Calculated properties

[DFT-r2SCAN] (101)-oriented Ba2Gd(BO3)2Cl surface in P2_1/m, top layer Cl, then 2 O: occupied surface-state energy referenced to the valence band top = 0.33 eV, direction-averaged surface stress (tensile positive) = 0.3 N/m
[r2SCAN with HSE06 band edges] La2Si2O7 (lanthanum pyrosilicate) in C2/m, Al on the Si site: emission bandwidth at 300 K for electron capture by a center of charge 0 = 0.67 eV
[DFT-r2SCAN] (100)-oriented Sr2ZnHfS5 surface in Cmc2_1, top layer half a layer of Sr2ZnHfS5, then Sr2ZnHfS5: surface energy per unit area = 0.76 J/m2
[r2SCAN+U] (001)-oriented FeB2O4 surface in P-1, top layer O, then B, from the bulk band edges: E_vac − E_CBM = 3.09 eV
[r2SCAN+rVV10 with HSE06 band edges] InSiTe3 in P-31m, H interstitial defect: (+/-) level relative to the valence band maximum = 0.81 eV, (+/-) level's depth below the conduction band minimum = 0.15 eV
[DD-RSH-CAM] hexagonal magnesium boronitride, Si on the B site: (+/0) level relative to the valence band maximum = 1.17 eV, (+/0) level's depth below the conduction band minimum = 2.37 eV, (0/-) level relative to the valence band maximum = 2.27 eV, (0/-) level's depth below the conduction band minimum = 1.27 eV
[r2SCAN with HSE06 band edges] cubic antiperovskite Ca3BiN, Bi-on-N antisite defect, in the growth environment that most promotes this defect: midgap formation energy = 4.14 eV
[r2SCAN on a learned potential's paths] Ba8ZrTi7O24 in I4mm, O vacancy migration, ion charge: -2, path: the easiest that leads in all three directions: E_m (3D) = 0.80 eV
[DFT-HSE06] m-hafnium(IV) oxide, La–Lu complex (La_Hf–Lu_Hf) (remark: the host may rearrange around La_Hf–Lu_Hf(0)): (0/2-) level relative to the valence band maximum = 1.17 eV, (0/2-) level's depth below the conduction band minimum = 4.52 eV
[DFT-r2SCAN] (013)-oriented BaAu2P4 surface in Fddd, top layer P, then P and BaAu2, from the bulk band edges: VBM depth below vacuum = 4.21 eV
[r2SCAN with HSE06 band edges] Cd2ZnS3 in Imm2, Zn vacancy, in the growth environment that most promotes this defect (remark: further charges may be stable): midgap formation energy = 2.03 eV
[r2SCAN with HSE06 band edges] SrSc2(SeO3)4 in P-1, native Sr interstitial (remark: further charges may be stable): ZPL position for hole capture by a center of charge 0 = 2.84 eV, reorganisation energy λ for hole capture by a centre of charge 0 = 0.96 eV, mean phonon energy of the q → q + 1 hole-capture transition with q = 0 = 66 meV, ΔE_b (classical, nonradiative hole capture, q = 0) = 0.93 eV, peak emission energy E_em for hole capture at charge 0 (if radiative) = 1.89 eV, photoluminescence linewidth at 300 K for recombination of a valence-band hole with the defect in charge state 0 = 0.64 eV
[DFT-r2SCAN] (100)-oriented BaPt2Ga2 surface in P2_1/c, top layer Ga, then Pt and Ba: surface energy per unit area = 1.02 J/m2
[r2SCAN with HSE06 band edges] SrMoN3 in P1, S on N's site, site 1a at 0.55 0.87 0.65 (remark: further charges may be stable): (+/0) level relative to the valence band maximum = 1.38 eV, (+/0) level's depth below the conduction band minimum = 0.05 eV
[r2SCAN with HSE06 band edges] CaCu2O4 in I4_1/a, N on the O site: number of unpaired electrons (q = +1) = 0.00, number of unpaired electrons (q = 0) = 1
[DFT-r2SCAN] Sc6PTe3Se2 in C2/m, (131) surface, ending in Sc over Sc4PTe3Se2: direction-averaged surface stress (tensile positive) = 1.8 N/m